First-principles data

With r2SCAN, we obtain for monoclinic TaNb₃Co₄P₄ (tantalum niobium cobalt phosphide) (space group Pm) (under 3 GPa) an a of 6.077 Å, a length of lattice vector b of 3.561 Å, a c-axis lattice parameter of 6.882 Å, a theoretical density of 9.136 g/cm³, a mean nearest-neighbour distance of 2.329 Å and a shortest Ta–X distance (X in the first shell) of 2.544 Å. Calculations on monoclinic Mo₂SSe₃ (space group Cm) with r²SCAN+rVV10 yield a theoretical band gap of 0.00 eV. With PBEsol, we obtain for trigonal V₂Li₂SeTe₃ (space group P3m1) (under 4 GPa) a K0 of 76 GPa. With PBEsol, we obtain for monoclinic VWO₅ (vanadium tungsten oxide) (space group C2/c) an electronic DOS in a window of about ±0.4 eV centered on the Fermi energy of 0.378 states/eV per atom.